Calculated properties

Q: What does PET-OMat-S (machine-learned potential) give for orthorhombic CdIn₂S₄ (Ama2, orthorhombic)?
A: The formation energy from the elements is -0.6 eV/atom.

Q: What does SCAN give for monoclinic RuBi₂FeO₆ (C2/m, monoclinic) (remark: doubtful: it includes the strain energy of another functional's geometry)?
A: The formation energy from the elements is -1.1 eV/atom.

Q: What does PBE+D3(BJ) give for NaH4GaO4 (P2/m)?
A: The formation energy from the elements is -1.3 eV/atom.

Q: What does PET-MAD-S 1.6 (machine-learned potential) give for monoclinic Ga₂Al₂N₃As (Pm, monoclinic)?
A: The formation energy from the elements is -0.7 eV/atom.

Task: estimate the SevenNet-0+D3(BJ) (machine-learned potential) result for orthorhombic ScPb₂BiO₆ (Amm2, orthorhombic).
Answer: formation energy from the elements -1.7 eV/atom

Q: What does SevenNet-0 (machine-learned potential) give for cubic ordered In₀.₇₅Ga₀.₂₅P (P-43m, cubic)?
A: The formation energy from the elements is -0.3 eV/atom.

Q: What does PBEsol give for trigonal HgCd₂STe₂ (P3m1, trigonal)?
A: The formation energy from the elements is -0.4 eV/atom.

Q: What does vdW-DF2 give for orthorhombic ordered LiCl₀.₇₅Br₀.₂₅ (Cmmm, orthorhombic)?
A: The formation energy from the elements is -2.3 eV/atom.

Task: estimate the LDA result for rhombohedral ordered SnS₁.₅Te₀.₅ (R-3m, rhombohedral) (remark: doubtful: it includes the strain energy of another functional's geometry).
Answer: formation energy from the elements -0.4 eV/atom

Q: What does WC give for trigonal SrZn₂As₂ (P-3m1, trigonal) (remark: doubtful: it includes the strain energy of another functional's geometry)?
A: The formation energy from the elements is -0.7 eV/atom.

Task: estimate the PBE result for IrCo2Ni (P4/mmm).
Answer: formation energy from the elements 0.1 eV/atom

Q: What does PBE give for hexagonal ReSTe (P-6m2, hexagonal) (remark: doubtful: it includes the strain energy of another functional's geometry)?
A: The formation energy from the elements is 0.1 eV/atom.